Relaxed structures from a DFT study of cyclo[C(CH3)CCCHCH(O)] adsorbed on Ir(100)

They can include metastable forms and reference structures, such as a clean host or a free molecule. Learned potentials proposed many of the starting structures, and made any amorphous part.

A slab (C6H5Ir80O), relaxed in rev-vdW-DF2 with the first 48 atoms held:
92
Lattice="10.9144 0 0 0 10.9144 0 0 0 25" pbc="T T F"
Ir 0 0 6
Ir 2.729 0 6
Ir 5.457 0 6
Ir 8.186 0 6
Ir 0 2.729 6
Ir 2.729 2.729 6
Ir 5.457 2.729 6
Ir 8.186 2.729 6
Ir 0 5.457 6
Ir 2.729 5.457 6
Ir 5.457 5.457 6
Ir 8.186 5.457 6
Ir 0 8.186 6
Ir 2.729 8.186 6
Ir 5.457 8.186 6
Ir 8.186 8.186 6
Ir 1.364 1.364 7.929
Ir 4.093 1.364 7.929
Ir 6.822 1.364 7.929
Ir 9.55 1.364 7.929
Ir 1.364 4.093 7.929
Ir 4.093 4.093 7.929
Ir 6.822 4.093 7.929
Ir 9.55 4.093 7.929
Ir 1.364 6.822 7.929
Ir 4.093 6.822 7.929
Ir 6.822 6.822 7.929
Ir 9.55 6.822 7.929
Ir 1.364 9.55 7.929
Ir 4.093 9.55 7.929
Ir 6.822 9.55 7.929
Ir 9.55 9.55 7.929
Ir 0 0 9.859
Ir 2.729 0 9.859
Ir 5.457 0 9.859
Ir 8.186 0 9.859
Ir 0 2.729 9.859
Ir 2.729 2.729 9.859
Ir 5.457 2.729 9.859
Ir 8.186 2.729 9.859
Ir 0 5.457 9.859
Ir 2.729 5.457 9.859
Ir 5.457 5.457 9.859
Ir 8.186 5.457 9.859
Ir 0 8.186 9.859
Ir 2.729 8.186 9.859
Ir 5.457 8.186 9.859
Ir 8.186 8.186 9.859
Ir 4.094 1.371 11.81
Ir 1.364 4.087 11.817
Ir 4.094 4.087 11.809
Ir 6.823 4.089 11.818
Ir 9.551 4.109 11.845
Ir 1.381 6.803 11.804
Ir 4.094 6.812 11.803
Ir 6.805 6.802 11.802
Ir 9.55 6.806 11.824
Ir 1.363 9.568 11.8
Ir 4.092 9.561 11.793
Ir 6.822 9.569 11.799
Ir 9.551 9.564 11.803
Ir 1.334 1.353 11.861
Ir 6.851 1.354 11.861
Ir 9.55 1.372 11.855
Ir 2.736 2.732 13.643
Ir 5.451 2.733 13.644
Ir 2.742 5.45 13.637
Ir 5.444 5.452 13.639
Ir 0.063 8.228 13.627
Ir 2.754 8.189 13.61
Ir 5.434 8.189 13.61
Ir 8.123 8.229 13.615
Ir 2.748 10.912 13.639
Ir 5.437 10.912 13.641
Ir 0.004 2.76 13.661
Ir 8.183 2.761 13.661
Ir 0.034 10.887 13.731
Ir 8.152 10.89 13.73
Ir 0.033 5.454 13.774
Ir 8.157 5.455 13.772
C 8.824 6.856 15.134
C 10.284 6.858 15.139
O 9.554 10.342 15.346
C 8.344 8.121 15.696
C 10.773 8.118 15.727
C 9.545 9.02 16.049
H 7.406 8.234 16.242
H 1.881 7.588 16.267
C 1.076 8.266 16.593
H 1.455 9.299 16.577
H 9.538 9.316 17.113
H 0.817 8.011 17.637

A slab (C6H5Ir80O), relaxed in rev-vdW-DF2 with the first 48 atoms held:
92
Lattice="10.9144 0 0 0 10.9144 0 0 0 25" pbc="T T F"
Ir 0 0 6
Ir 2.729 0 6
Ir 5.457 0 6
Ir 8.186 0 6
Ir 0 2.729 6
Ir 2.729 2.729 6
Ir 5.457 2.729 6
Ir 8.186 2.729 6
Ir 0 5.457 6
Ir 2.729 5.457 6
Ir 5.457 5.457 6
Ir 8.186 5.457 6
Ir 0 8.186 6
Ir 2.729 8.186 6
Ir 5.457 8.186 6
Ir 8.186 8.186 6
Ir 1.364 1.364 7.929
Ir 4.093 1.364 7.929
Ir 6.822 1.364 7.929
Ir 9.55 1.364 7.929
Ir 1.364 4.093 7.929
Ir 4.093 4.093 7.929
Ir 6.822 4.093 7.929
Ir 9.55 4.093 7.929
Ir 1.364 6.822 7.929
Ir 4.093 6.822 7.929
Ir 6.822 6.822 7.929
Ir 9.55 6.822 7.929
Ir 1.364 9.55 7.929
Ir 4.093 9.55 7.929
Ir 6.822 9.55 7.929
Ir 9.55 9.55 7.929
Ir 0 0 9.859
Ir 2.729 0 9.859
Ir 5.457 0 9.859
Ir 8.186 0 9.859
Ir 0 2.729 9.859
Ir 2.729 2.729 9.859
Ir 5.457 2.729 9.859
Ir 8.186 2.729 9.859
Ir 0 5.457 9.859
Ir 2.729 5.457 9.859
Ir 5.457 5.457 9.859
Ir 8.186 5.457 9.859
Ir 0 8.186 9.859
Ir 2.729 8.186 9.859
Ir 5.457 8.186 9.859
Ir 8.186 8.186 9.859
Ir 4.065 1.335 11.843
Ir 1.358 1.367 11.818
Ir 6.811 1.369 11.801
Ir 9.545 1.38 11.802
Ir 1.353 4.104 11.814
Ir 4.103 4.081 11.791
Ir 6.822 4.091 11.802
Ir 9.547 4.103 11.812
Ir 1.371 6.831 11.847
Ir 6.825 6.817 11.801
Ir 9.55 6.816 11.819
Ir 4.08 9.54 11.84
Ir 9.558 9.549 11.806
Ir 1.366 9.558 11.831
Ir 6.823 9.557 11.795
Ir 4.083 6.825 11.852
Ir 5.481 0.005 13.638
Ir 8.174 0.007 13.627
Ir 10.864 0.036 13.621
Ir 2.725 2.746 13.631
Ir 5.462 2.726 13.634
Ir 8.176 2.731 13.631
Ir 10.899 2.752 13.636
Ir 5.48 5.434 13.633
Ir 8.168 5.451 13.639
Ir 5.513 8.189 13.623
Ir 8.18 8.195 13.622
Ir 2.689 0.094 13.717
Ir 2.758 5.355 13.715
Ir 10.884 8.273 13.709
Ir 10.866 5.45 13.757
Ir 2.878 8.176 13.835
C 0.668 6.789 15.14
C 2.109 6.543 15.174
O 2.424 9.616 15.344
C 0.399 8.07 15.789
C 2.774 7.507 15.979
C 1.767 8.655 16.239
H 4.701 6.631 16.333
H 10.427 8.288 16.389
C 4.034 7.392 16.762
H 4.564 8.355 16.811
H 1.742 9.096 17.247
H 3.781 7.094 17.797
